DFT results

When AsSBr (phase not stated) is measured, the band gap is 2.5 eV (temperature dependence of conductivity).
Q: What does HSE06+D3(BJ) give for triclinic AsSBr (P-1) (remark: doubtful: the cells may differ in a second way, such as a distortion that only some of them made, so their differences needn't come from the stated change)?
A: The theoretical band gap is 1.8 eV.